{"formula": "Zn₄MgS₃Te₂", "sg": "#119", "xc": "PET-OMat-S (machine-learned potential)", "elastic constant C44 [GPa]": 9.92, "VRH Poisson's ratio": 0.367, "longitudinal wave velocity of the polycrystalline aggregate [km s⁻¹]": 4.139, "isotropic aggregate VS [km s⁻¹]": 1.899, "Debye temperature from elastic constants [K]": 219.5}
{"formula": "ZnNiLa₂", "sg": "#38", "case": "ε_biax = -1.5% in the (001) plane", "xc": "GGA-PBEsol", "electronic density of states near the Fermi level (within about 0.2 eV) [states/eV per atom]": 1.082, "Fermi-surface average of vF [10⁵ m/s]": 2.359, "elastic strain energy [meV/atom]": 2.000, "average of the two in-plane principal stresses (tension taken as positive) [GPa]": -0.728}
{"formula": "CuPdPtHf", "sg": "#119", "case": "ε_biax = +0.8% in the (001) plane", "xc": "MACE-MPA-0 (machine-learned potential)", "average volume per atom [Å³/atom]": 15.8}
{"formula": "LiGeP", "sg": "P3m1", "xc": "HSE06 hybrid DFT", "computed band gap Eg [eV]": 0.98}
{"formula": "AlGa₂In₃P₆", "sg": "#25", "xc": "GGA-PBEsol", "electron band mass [m_0]": 0.11}
{"formula": "Al₃AuAgSr", "sg": "#194", "xc": "r²SCAN+SOC", "remark": "doubtful: it includes the strain energy of another functional's geometry", "mixing energy relative to SrAg₂Al₃ and SrAu₂Al₃ in the P6/mmm structure [meV/atom]": -0.363}
{"formula": "MoAgNi2", "sg": "I-4m2", "xc": "BEEF-vdW", "computed band gap Eg [eV]": 0.00}
{"formula": "InKCs₂Br₄", "sg": "#10", "case": "pressurized to 6 GPa", "xc": "HISS", "computed band gap Eg [eV]": 3.23}
{"formula": "Nb2TaVC4", "sg": "R-3m", "xc": "r²SCAN+SOC", "electronic density of states near the Fermi level (within about 0.2 eV) [states/eV per atom]": 0.404}
{"formula": "CuAg₂Mg", "sg": "#139", "case": "ε_biax = +1.2% in the (110) plane", "xc": "PET-OMAD-S (machine-learned potential)", "average volume per atom [Å³/atom]": 15.8}
{"formula": "CaMgTl2BrCl5", "sg": "P1", "case": "at 1 GPa", "xc": "GGA-PBEsol", "remark": "without LO-TO splitting", "maximum zone-center phonon frequency (no LO-TO splitting) [cm^-1]": 305}
{"formula": "AgCaGeSi₂", "sg": "#107", "xc": "r2SCAN meta-GGA", "volumetric mass density [g/cm³]": 4.694, "nearest-neighbor distance averaged over all atoms [Å]": 2.687, "unit-cell edge length a [Å]": 4.358, "unit cell dimension c [Å]": 10.31, "mean distance between the silver site and the 5 closest atoms [Å]": 2.534}
{"formula": "AgZn₂Lu₃Li₃", "sg": "#189", "xc": "HSE06 hybrid DFT", "computed band gap Eg [eV]": 0.00}
{"formula": "PbGe5Si2", "sg": "P3m1", "xc": "GGA-PBEsol", "average volume per atom [Å³/atom]": 23.9}
{"formula": "AlRh₂Mo", "sg": "#123", "xc": "HSE06 hybrid DFT", "average volume per atom [Å³/atom]": 13.6}
{"formula": "NiSbO₂", "sg": "#20", "case": "uniaxially strained by +3% along [100], zero transverse strain", "xc": "MACE-MPA-0 (machine-learned potential)", "remark": "doubtful: it relaxed to a cell whose proportions differ from the given one's by over 8%", "elastic strain energy [meV/atom]": 2.124, "uniaxial tensile stress (negative in compression) [GPa]": 1.324}
{"formula": "Na₂RbKS₂", "sg": "#99", "xc": "MS2", "remark": "doubtful", "harmonic mean of the directional hole effective masses [m_0]": 1.544}
{"formula": "TlAlGa₄Ni₆", "sg": "#139", "xc": "HSE06 hybrid DFT", "electronic density of states near the Fermi level (within about 0.4 eV) [states/eV per atom]": 0.284, "Hill-averaged shear modulus GH [GPa]": 55.85, "E_Hill [GPa]": 149.9, "elastic constant C11 [GPa]": 253.9, "elastic constant C12 [GPa]": 96.61, "elastic constant C13 [GPa]": 122.7}
{"formula": "InScY₂N₄", "sg": "#65", "case": "ε_biax = -1.2% in the (001) plane", "xc": "GGA-PBEsol", "softest optical mode frequency at q = 0 (negative if unstable) [cm^-1]": 90.94}
{"formula": "ZnLiKTe₂", "sg": "#119", "xc": "SOGGA", "incompressibility [GPa]": 24}
{"formula": "W₃Nb", "sg": "#71", "case": "pressurized to 8 GPa", "xc": "r2SCAN meta-GGA", "average volume per atom [Å³/atom]": 15.9}
{"formula": "ZnAu₂Hf", "sg": "#225", "xc": "r2SCAN meta-GGA", "electronic density of states near the Fermi level (within about 0.2 eV) [states/eV per atom]": 0.395, "Fermi-surface average of vF [10⁵ m/s]": 7.622, "Drude ħω_p (rms average over x, y and z) [eV]": 6.147, "orientation-averaged ρλ product [10⁻¹⁶ Ω m²]": 11.12}
{"formula": "CdMgGe₂P₄", "sg": "#82", "xc": "SCAN", "remark": "doubtful", "electron band mass [m_0]": 0.20}
{"formula": "CdNa₂GeS₄", "sg": "#82", "xc": "SCAN+rVV10", "electron band mass [m_0]": 0.32}
{"formula": "tungsten tetrachloride oxide (WOCl₄)", "sg": "#79", "xc": "r²SCAN+rVV10", "softest optical mode frequency at q = 0 (negative if unstable) [cm^-1]": 85.32}
{"formula": "NbTiHfN₃", "sg": "#107", "xc": "SevenNet-l3i5 (machine-learned potential)", "maximum zone-centre phonon frequency ω_max of the modelled cell [cm^-1]": 562.6}
{"formula": "CoNi3", "sg": "R-3m", "case": "+2.4% biaxial strain in the (0001) plane, other dimensions held", "xc": "r2SCAN meta-GGA", "nearest-neighbor distance averaged over all atoms [Å]": 2.487, "minimum distance from Co to its nearest neighbors [Å]": 2.485, "longest Co bond length in the first coordination shell [Å]": 2.512}
{"formula": "Sr₂Ba₂SSe₃", "sg": "#47", "xc": "r2SCAN meta-GGA", "volumetric mass density [g/cm³]": 4.510, "nearest-neighbor distance averaged over all atoms [Å]": 3.186, "unit-cell edge length a [Å]": 4.530, "length of lattice vector b [Å]": 6.444, "unit cell dimension c [Å]": 9.067, "mean separation ⟨d⟩ between barium and its 6 closest neighbors [Å]": 3.211}
{"formula": "Sn3Ge2S10", "sg": "P-3m1", "case": "-1.6% biaxial strain in the (0001) plane", "xc": "r2SCAN meta-GGA", "computed lowest direct bandgap [eV]": 1.294}
{"formula": "ordered In₀.₂Ga₀.₈As", "sg": "#44", "xc": "r2SCAN meta-GGA", "unit-cell edge length a [Å]": 4.064, "length of lattice vector b [Å]": 20.36, "unit cell dimension c [Å]": 5.757, "volumetric mass density [g/cm³]": 5.357, "nearest-neighbor distance averaged over all atoms [Å]": 2.469}
{"formula": "CuCsFr₂F₆", "sg": "#225", "xc": "HSE06 hybrid DFT", "maximum site-projected spin moment [μ_B]": 1.297, "VRH Poisson's ratio": 0.355, "longitudinal wave velocity of the polycrystalline aggregate [km s⁻¹]": 2.784, "isotropic aggregate VS [km s⁻¹]": 1.320, "Debye temperature from elastic constants [K]": 159.5}
{"formula": "GaIn₄P₃As₂", "sg": "#160", "case": "+1.5% strain applied along the [112̄0] axis", "xc": "N12", "average volume per atom [Å³/atom]": 25.3}